Calculations on interstitial O in amorphous In-Ga-Zn-O with an In:Ga:Zn atomic ratio of 10:1:1 (at a site where it rests at charge 0 as a peroxide ion, with O bonded to In at 2.17 Å, In at 2.21 Å, and O bonded to In at 2.16 Å, In at 2.24 Å) with DD-PBE0 (remark: a learned potential made the glass; not checked against measurements, and a related check on crystals missed; a single hole may be bound too weakly; one site in one model; includes a lasting rearrangement of the glass) yield a transition level below conduction band (0/-1) of -0.04 eV and a transition level above valence band (0/-1) of 2.75 eV.
With RPBE on rescaled r2SCAN geometries, we obtain for He hopping between interstitial positions in IrSi [Pnma] (on the way He takes a site of Si and pushes that atom out) (remark: not checked against measurements; one hop wasn't confirmed by a DFT saddle, so a barrier may be higher) a migration barrier for diffusion along [010] (without zero-point energy) of 0.93 eV and a migration barrier for diffusion along [010] (with zero-point energy from r2SCAN) of 0.87 eV.